Calculated properties

Task: estimate the GGA-PBEsol result for Zn6CuMn (space group P4/mmm) (+1% (001) biaxial strain) (remark: doubtful: it relaxed to a cell whose proportions differ from the given one's by over 8%).
Answer: lowest optical phonon frequency at Γ (imaginary shown as negative) 111.9 cm^-1

Task: estimate the GGA-PBEsol result for Y2CuTe (space group R3m).
Answer: ΔHf -0.7 eV per atom

Task: estimate the rVV10 result for VTiB4 (space group P6/mmm).
Answer: density of electronic states g(E) within roughly 0.2 eV on either side of the Fermi level 0.329 states/eV per atom

Q: What does GLLB-SC give for ordered Mg0.5Cd0.5S0.5Se0.5 (space group R3m) (-0.75% (0001) biaxial strain)?
A: The theoretical energy band gap is 2.7 eV.

Task: estimate the HSE06 result for MoPt2-type Pt2W (remark: without LO-TO splitting).
Answer: highest-frequency Γ mode without LO–TO splitting 194 cm^-1

Q: What does r2SCAN+D3(BJ) give for SeO2 (selenious anhydride) (space group P42/mbc) (-3% (001) biaxial strain)?
A: The strain along the (001) plane normal is 0.315 %.

Q: What does SevenNet-l3i5 (machine-learned potential) give for BaAu2BP (space group I4mm) (remark: doubtful: it relaxed to a cell whose proportions differ from the given one's by over 8%; without LO-TO splitting)?
A: The highest-frequency Γ mode without LO–TO splitting is 675 cm^-1.

Task: estimate the GGA-PBEsol result for Al3NiRu2 (space group P-3m1) (external pressure of 7.5 GPa).
Answer: volume 12 Å³/atom

Q: What does r2SCAN+D3(BJ)-ATM give for ScZrZn6 (space group P-6m2)?
A: The density of electronic states g(E) within roughly 0.2 eV on either side of the Fermi level is 0.363 states/eV per atom.

Q: What does r²SCAN give for AlMgYLa (space group Imm2)?
A: The density of electronic states g(E) within roughly 0.4 eV on either side of the Fermi level is 0.623 states/eV per atom and the highest Γ-point phonon frequency of the simulation cell is 227.5 cm^-1.

Task: estimate the r²SCAN result for ordered Mg0.2Cd0.8S0.4Se0.6 (space group R3m) (keeping the MgZn4S2Se3 lattice).
Answer: lowest optical phonon frequency at Γ (imaginary shown as negative) -32.22 cm^-1, mean clamped-ion dielectric constant 5.698 and orientationally averaged refractive index in the long-wavelength limit 2.387

Q: What does HSE06 give for RhSn2 (space group I4/mcm) (+3% biaxial strain in the (110) plane, other dimensions held)?
A: The lowest optical phonon frequency at Γ (imaginary shown as negative) is 79.59 cm^-1.